compound, space group, theory, result
tetragonal Ba2AgRhO6, I4/m, DFT-r2SCAN, resistivity times mean free path along worst axis 494 ×10⁻¹⁶ Ω m²; spin polarisation of current 9 %
orthorhombic La2Ag4Al5, Immm, DFT-r2SCAN, "electrons per atom (filled shells, Al 3p) 2.4; band centre from the Fermi level (filled shells, Al 3p) -2.96 eV"
Zr2RuPd, P4/mmm, DFT-r2SCAN, interband ε2 (3 eV) 11; interband ε2 (5 eV) 11
monoclinic C6H16CdN2O11, C2/c, r2SCAN+rVV10, mean Bader basin volume (N) 13.5 Å³; mean Bader basin volume (H) 2.8 Å³; mean Bader basin volume (Cd) 14.8 Å³; mean Bader basin volume (C) 5.7 Å³; mean Bader basin volume (O) 16.8 Å³
monoclinic C7H4BrNO3, P2_1/c, r2SCAN+rVV10, calculated band gap 2.55 eV
Zr2ON2, P1, DFT-r2SCAN, hole mass (at 12° from the normal to the ab plane) 2.0 m_e; hole mass (at 13° from [1−10]) 2.5 m_e; hole mass (at 16° from [110]) 3.6 m_e
post-perovskite CaRhO3, -, DFT-r2SCAN, magnetisation 0.21 T; spin polarisation at Fermi level -100 %
Hg3TeS2, Cc, DFT-HSE06, calculated band gap 0.12 eV
orthorhombic LaAs3O9, Cmcm, DFT-r2SCAN, mean Bader basin volume (La) 19.0 Å³; mean Bader basin volume (As) 5.9 Å³; mean Bader basin volume (O) 11.9 Å³
tetragonal FeIn2S4, I-42m, r2SCAN+rVV10, field gradient Vzz (Fe) 15.9 ×10²¹ V/m²; field gradient's asymmetry (Fe) 0.00; field gradient Vzz (In) -0.55 ×10²¹ V/m²; field gradient's asymmetry (In) 0.05; quadrupole coupling size (In) 10.3 MHz; highest NQR line (In) 1.71 MHz
tetragonal RbNaAl2Si2, P4mm, DFT-r2SCAN, nearest neighbours (Al–Si) 2.55 Å; nearest neighbours (Na–Si) 3.08 Å; nearest neighbours (Rb–Si) 3.46 Å
Sc5Ag, P4/mmm, DFT-r2SCAN, formation energy -0.05 eV per atom